Simulation summary

r2SCAN+rVV10 predicts that C19H12ClF3O3 [P-1] has a CBM effective mass of 16.00 m_0.
r2SCAN+rVV10 predicts that CsRb2Te2 [Cmcm] has a Cs 5p electron count per atom (filled states) of 6.0, a Cs 5p-band center vs. E_F (occupied states) of -10.28 eV, a Rb 4p electron count per atom (filled states) of 6.0, a Rb 4p-band center vs. E_F (occupied states) of -12.65 eV, a Te 5s electron count per atom (filled states) of 1.9 and a Te 5s-band center vs. E_F (occupied states) of -10.69 eV.
r²SCAN predicts that Ta4W3Rh [Pmmm] has a bandwidth of hyperbolic dispersion of 0.00 eV and an average interband contribution to Im(ε) in the 800–2500 nm range of 51.
r2SCAN+U gives Y2V2O7 [P-1] a nearest-neighbour V–O distance of 1.67 angstrom and a nearest-neighbour Y–O distance of 2.17 angstrom.
r²SCAN predicts that La2NiCu3Ga4 [P-4m2] has a 5d-projected local density of states at the Fermi level per eV per lanthanum atom of 1.14, a 4f-projected local density of states at the Fermi level per eV per lanthanum atom of 0.088, a 3d-projected local density of states at the Fermi level per eV per nickel atom of 0.84, a 3d-projected local density of states at the Fermi level per eV per copper atom of 0.16, a 4s-projected local density of states at the Fermi level per eV per gallium atom of 0.047 and a 4p-projected local density of states at the Fermi level per eV per gallium atom of 0.69.
r²SCAN gives Zr2IrPt3Si4 [P-4m2] an average interband contribution to Im(ε) in the 800–2500 nm range of 20.
r²SCAN predicts that Y4NiRh [C2/c] has an atomic volume of 24.9 Å^3/atom.
r2SCAN+rVV10 shifted to the HSE06 gap gives GeH2I2 [C2/m] a static index of refraction (electronic only) of 2.44, an electronic contribution to the dielectric constant of 5.97, a real part of the complex refractive index at 589 nm of 2.68, a birefringence Δn at long wavelengths of 0.186, an optical birefringence at 589 nm of 0.287 and an Abbe coefficient of 7.3.
r²SCAN gives Ru2MnGa [P4/mmm] an average Ru Bader charge of -0.60 e, an average Mn Bader charge of 0.75 e and an average Ga Bader charge of 0.46 e.
r2SCAN+rVV10 predicts that LiIn3Cl4 [Pmn2_1] has an average Li Bader charge of 0.90 e, an average In Bader charge of 0.73 e and an average Cl Bader charge of -0.77 e.
r²SCAN predicts that Y8GaAl2 [C2/m] has a magnetic moment of 0.08 μB per atom.
r²SCAN predicts that FeCoAl2 [Pmma] has a principal component of the electric field gradient at the iron site of 1.52 ×10²¹ V/m², a Fe quadrupolar asymmetry parameter η_Q of 1, a principal component of the electric field gradient at the cobalt site of -0.44 ×10²¹ V/m², a Co quadrupolar asymmetry parameter η_Q of 0.10, a Co quadrupolar coupling magnitude of 4.45 MHz and a highest zero-field quadrupole resonance frequency of the Co nuclei of 0.953 MHz.